Simulation summary

Q: What does HSE06 on r2SCAN+rVV10 geometries give for monoclinic (P21/c) ZrO2 with uncompensated vacancies on 1.56% of the O sites (clamped to the polar phase's (111) plane at 0% biaxial strain, in its own lowest orientation, Zr32O63 cell) (remark: not checked against measurements; the monoclinic phase is strongly distorted)?
A: The ΔE_HOMO relative to the polar Pca2_1 film, aligned at the anions is 0.07 eV and the ΔE_CBM vs polar Pca21 film (anion alignment) is 0.10 eV.

Task: estimate the HSE06 on r2SCAN+rVV10 geometries result for Sr-substituted polar orthorhombic ZrO2 with Sr on 6.25% of cation sites and 3.12% of the O sites vacant to compensate it (clamped to the polar phase's (001) plane at 0% biaxial strain, in its own lowest orientation, one quasi-random Zr30Sr2O62 cell) (remark: not checked against measurements).
Answer: ΔE_HOMO relative to the polar Pca2_1 film, aligned at the anions 0.00 eV and ΔE_CBM vs polar Pca21 film (anion alignment) 0.00 eV

Task: estimate the HSE06 on r2SCAN+rVV10 geometries result for cerium-doped tetragonal-phase ZrO2 (P42/nmc), doping level 12.5% of cation sites (clamped to the polar phase's (001) plane at 0% biaxial strain, in its own lowest orientation, one quasi-random Zr28Ce4O64 cell) (remark: not checked against measurements).
Answer: ΔE_HOMO relative to the polar Pca2_1 film, aligned at the anions -0.19 eV and ΔE_CBM vs polar Pca21 film (anion alignment) 0.05 eV

Task: estimate the HSE06 on r2SCAN+rVV10 geometries result for vacancy-compensated Er-doped ZrO2 (monoclinic, P21/c) with 6.25% Er on cation sites and 1.56% vacancies on O sites (clamped to the polar phase's (001) plane at -2% biaxial strain, in its own lowest orientation, one quasi-random Zr30Er2O63 cell) (remark: not checked against measurements; 4f levels left out).
Answer: ΔE_HOMO relative to the polar Pca2_1 film, aligned at the anions -0.14 eV and ΔE_CBM vs polar Pca21 film (anion alignment) 0.17 eV

Task: estimate the HSE06 on r2SCAN+rVV10 geometries result for vacancy-compensated Ga-doped ZrO2 (monoclinic, P21/c) with 6.25% Ga on cation sites and 1.56% vacancies on O sites (clamped to the polar phase's (001) plane at -2% biaxial strain, in its own lowest orientation, one quasi-random Zr30Ga2O63 cell) (remark: not checked against measurements).
Answer: ΔE_HOMO relative to the polar Pca2_1 film, aligned at the anions -0.10 eV and ΔE_CBM vs polar Pca21 film (anion alignment) -0.15 eV

Task: estimate the HSE06 on r2SCAN+rVV10 geometries result for titanium-doped tetragonal-phase HfO2 (P42/nmc), doping level 12.5% of cation sites (clamped to the polar phase's (111) plane at 0% biaxial strain, in its own lowest orientation, one quasi-random Hf28Ti4O64 cell) (remark: not checked against measurements; the tetragonal cell is distorted, and is tetragonal only on average).
Answer: ΔE_HOMO relative to the polar Pca2_1 film, aligned at the anions -0.13 eV and ΔE_CBM vs polar Pca21 film (anion alignment) 0.25 eV

Q: What does HSE06 on r2SCAN+rVV10 geometries give for monoclinic (P21/c) Hf0.5Zr0.5O2 with Sr on 6.25% of the cation sites and compensating vacancies on 3.12% of the O sites (clamped to the polar phase's (111) plane at 0% biaxial strain, in its own lowest orientation, one quasi-random Hf15Zr15Sr2O62 cell) (remark: not checked against measurements; the monoclinic phase is strongly distorted)?
A: The ΔE_HOMO relative to the polar Pca2_1 film, aligned at the anions is -0.03 eV and the ΔE_CBM vs polar Pca21 film (anion alignment) is 0.04 eV.